Calculated properties

- α-cristobalite SiO2(101) with OSi(CH3)3 and OH surface densities of 2.4 and 2.4 nm⁻², respectively, band of the O-H stretch of weakly hydrogen-bonded OH bonded to Si (one mode per cell) at the reacting site after the step O-H* + HfCl4 → O-HfCl3* + HCl, 1.6 nm² cell: r2SCAN+rVV10 (remark: such values missed their lab check in r2SCAN+rVV10; one of several forms of this termination; the product may have lower forms) ν̃_harm 3804 cm-1, harmonic frequency ω of the deuterated analog (D for H) 2771 cm-1